Simulation summary

| Formula | Symmetry | Case | Functional | Remark | Result |
|---|---|---|---|---|---|
| InGa$_{3}$AlP$_{5}$(100) | Imm2 | 7.8 Å thick | PBEsol | - | average nearest-neighbor distance 2.356 Å; separation of the film's two opposite outermost atomic planes 6.480 Å; closest atom–atom distance 2.318 Å |
| thortveitite-type Sc$_{2}$Ge$_{2}$O$_{7}$ | - | germanium-site carbon, 1 in every 6 substituted | HSE06 | - | cell length a 6.480 Å; unit-cell edge length b 8.627 Å; unit cell dimension c 4.797 Å; average bond length at the dopant site (4 nearest neighbors) 1.410 Å; relative change in mean atomic volume -4.412 % |
| ilmenite-type MgTiO$_{3}$ | - | titanium-site cobalt, 1 in every 8 substituted | PBEsol | doubtful | ΔE$_{sub}$ 7.43 eV |
| 1T-TaS2 | P-3m1 | V substituting for Ta, 1 in 9 | r2SCAN+D3(BJ) | - | cell length a 3.374 Å; unit cell dimension c 5.903 Å; average bond length at the dopant site (6 nearest neighbors) 2.448 Å; relative change in mean atomic volume 0.348 % |
| Y$_{2}$Ge$_{2}$Bi | P4/mbm | - | LDA | - | DOS within ~0.4 eV of E$_{F}$ 0.575 states/eV per atom |
| LiBC$_{2}$O$_{4}$F$_{2}$ | Cmcm | neutral oxygen vacancy (site 1 of 2), 40-atom supercell, referenced to the pure elements | HSE06 | - | ΔE$_{f}$ 4.85 eV |
| Hf$_{2}$VRh$_{5}$ | Pbam | - | PBEsol | - | DOS within ~0.4 eV of E$_{F}$ 0.755 states/eV per atom |
| TiAu$_{8}$ | I4/mmm | - | PET-OMat-S (machine-learned potential) | - | atomic volume 17.8 Å^3/atom |
| Zr$_{2}$TiO$_{6}$(100) | P4$_{2}$/mnm | 9.5 Å thick | LDA | - | calculated E$_{g}$ 2.86 eV |
| Co7Ga3 | C2/m | (010) surface, 6.0 Å film | r2SCAN | - | surface energy per unit area 1.91 J/m² |
| Co$_{2}$PtNiAl$_{2}$(110) | P4mm | 3.9 Å thick | PBEsol | - | DOS within ~0.2 eV of E$_{F}$ 1.189 states/eV per atom; spin polarization around the Fermi energy -48.79 %; maximum site-projected spin moment 1.179 Bohr magnetons |
| MnSn$_{2}$O$_{2}$Cl$_{2}$ | C2/m | - | rVV10 | not the ground state | lowest zone-centre optic mode frequency (negative when imaginary) 79.16 cm^-1 |
| LaRh$_{2}$Zn$_{3}$ | P6/mmm | neutral lanthanum antisite on the rhodium site, 36-atom supercell, referenced to the pure elements | r2SCAN | - | ΔE$_{f}$ 2.26 eV |
| Pd$_{2}$Au$_{4}$InSn$_{7}$ | P1 | - | PET-OMAD-S (machine-learned potential) | - | atomic volume 22.5 Å^3/atom |
| WMo$_{3}$Se$_{4}$Te$_{4}$ | Cm | nanosheet, 2 monolayers | rVV10 | - | calculated E$_{g}$^dir 0.716 eV |
| Sn$_{5}$Ge$_{5}$Si$_{2}$ | Cm | neutral silicon antisite on the germanium site (next to 2 Ge and 2 Sn), 36-atom supercell, referenced to the pure elements | optB88-vdW | doubtful: it includes the strain energy of another functional's geometry | ΔE$_{f}$ 0.09 eV |
| Zn$_{6}$S$_{3}$Se$_{2}$Te | P3m1 | neutral selenium vacancy (site 2 of 2), 36 atoms/cell | B1WC | - | calculated largest E$_{g}$ near the Fermi energy 1.117 eV; calculated energy gap between occupied and unoccupied states 1.117 eV |
| In4Bi3SbO8 | R-3m | - | TM | doubtful: it includes the strain energy of another functional's geometry | energy relative to the composition-weighted average of InBiO$_{2}$ and InSbO$_{2}$ in their R-3m forms -2.350 meV atom⁻¹ |
| ZrMo3S7Cl | P1 | far pair | r2SCAN-L | - | DOS within ~0.4 eV of E$_{F}$ 0.380 states/eV per atom |
| Co$_{4}$CuSe$_{8}$(001) | F-43m | 14.6 Å thick | PBEsol | - | DOS within ~0.2 eV of E$_{F}$ 0.554 states/eV per atom |
| hexagonal Ti$_{3}$Sn | - | tin-site gallium, 1 in every 6 substituted | r2SCAN | - | cell length a 5.856 Å; unit cell dimension c 4.730 Å; average bond length at the dopant site (12 nearest neighbors) 2.869 Å; relative change in mean atomic volume -1.510 % |
| Fe$_{7}$Co$_{2}$(0001) | P-3m1 | 14.6 Å thick | r2SCAN | - | surface energy per unit area 3.08 J/m² |
| LaPt$_{2}$Ga | P6$_{3}$/mmc | - | PET-OMAD-S (machine-learned potential) | - | lowest zone-centre optic mode frequency (negative when imaginary) 38.03 cm^-1 |
| Cd3Zn3Se5Te | Cm | neutral Se vacancy (site 5 of 5), 36-atom cell, from the pure elements | r2SCAN | - | ΔE$_{f}$ 2.73 eV |